{"compound": "Bi1 Se3 Tl3", "space_group": "R3m, rhombohedral", "method": "r²SCAN", "ρ [g cm⁻³]": 7.875, "average nearest-neighbour interatomic distance [Å]": 2.878, "lattice parameter a [Å]": 9.844, "c-axis lattice parameter [Å]": 7.983, "⟨d⟩ from the Bi site to its 3 NNs [Å]": 2.695}